Simulation summary

A (121)-oriented surface of KMoO$_{3}$ [Cmmm] was studied in DFT (r2SCAN), where its E$_{vac}$ − E$_{F}$ equals 3.18 eV.
The (001) surface of TmAl2Ge2 [P4/nmm] was studied in DFT (r2SCAN), where its E$_{surf}$ equals 0.82 J m⁻².
Within DFT (r2SCAN), Zr6TlAl6C9Sb2 [P-3m1] is found to have an enthalpy of formation of -0.60 eV per atom.
Within r2SCANh, ZnAlBO4 [Pnma] is found to have an enthalpy of formation of -2.62 eV per atom.